Simulation summary

ZnAlInO4 (Imma) by SevenNet-0 (machine-learned potential) => heat of formation -2.03 eV/atom
TaNbV10 (C2/m) by HSE06 => heat of formation 0.04 eV/atom
Pt2B (Pnnm) by PET-OMat-S (machine-learned potential) => heat of formation -0.26 eV/atom
TiZrTaSe6 (P3m1) by rVV10 => heat of formation -1.02 eV/atom